{"compound": "Ta3VO10", "space_group": "Pm, No. 6", "system": "on the lattice of Ta3NbO10", "method": "r²SCAN+D3(BJ)", "hole effective mass (harmonic mean over directions) [m0]": 3.322}
{"compound": "LuAgV4O12", "space_group": "P-1, No. 2", "system": "+0.5% biaxial strain in the (001) plane", "method": "MACE-MPA-0 (machine-learned potential)", "mean atomic volume [Å^3/atom]": 15.9}
{"compound": "InScO3", "space_group": "P6_3/mmc, No. 194", "method": "GGA-PBEsol", "lowest Γ-point phonon frequency excluding acoustic modes (imaginary reported as negative) [cm⁻¹]": 69.31, "average ε∞": 4.680}
{"compound": "GeSiO4", "space_group": "Cmmm", "system": "+3% uniaxial strain along [010], other dimensions held", "method": "optB88-vdW", "remark": "without LO-TO splitting", "maximum zone-center phonon frequency (no LO-TO splitting) [cm⁻¹]": 817}
{"compound": "Al4PAs3", "space_group": "Amm2, No. 38", "system": "-2.4% biaxial strain in the (001) plane", "method": "GGA-PBEsol", "mean atomic volume [Å^3/atom]": 21.8}
{"compound": "wurtzite aluminum nitride", "method": "PET-OMat-S+D3(BJ) (machine-learned potential)", "stiffness matrix element C44 [GPa]": 110.7, "polycrystalline Poisson's ratio ν (Hill average)": 0.239, "Vickers hardness (empirical model) [GPa]": 18.66, "vL (polycrystal) [km/s]": 10.50, "polycrystalline shear wave velocity [km/s]": 6.146, "ΘD (elastic) [K]": 929.4, "experiment": "C44 120 GPa (wurtzite, 300 K), Poisson's ratio 0.237 (ceramic), Knoop hardness 11.77 GPa (ceramic, 100 g load), longitudinal speed of sound 10.4 km/s, transverse speed of sound 6.27 km/s (ceramic, density 3.23 g/cm3), Debye temperature 950 K (wurtzite, 0 K, calorimetric)"}
{"compound": "WMo", "space_group": "Cmmm, No. 65", "system": "-1.5% biaxial strain in the (010) plane", "method": "EAM (force field)", "mean atomic volume [Å^3/atom]": 15.6}
{"compound": "TaTiCN", "space_group": "R3m, No. 160", "method": "GGA-PBE", "mean atomic volume [Å^3/atom]": 10.5}
{"compound": "Pb2HfTiO6", "space_group": "P4mm, No. 99", "method": "GW (G₀W₀@PBE)", "calculated Eg [eV]": 3.54}
{"compound": "Hf2Ni3Si4", "space_group": "Cmce, No. 64", "system": "+3% biaxial strain in the (001) plane, other dimensions held", "method": "GGA-PBE", "D(E) averaged from about 0.4 eV below to about 0.4 eV above EF [states/eV per atom]": 0.439, "E(ε) − E(0) [meV atom⁻¹]": 27.80, "avg. in-plane stress (+ = tension) [GPa]": 10.20}
{"compound": "CrHfCN", "space_group": "Cm, No. 8", "method": "GGA-PBE", "remark": "doubtful: it includes the strain energy of another functional's geometry", "heat of formation [eV/atom]": -0.86}
{"compound": "CuSe", "space_group": "Fm-3m", "method": "DFT-LDA", "D(E) averaged from about 0.2 eV below to about 0.2 eV above EF [states/eV per atom]": 0.501, "⟨vF⟩ [10⁵ m/s]": 8.490}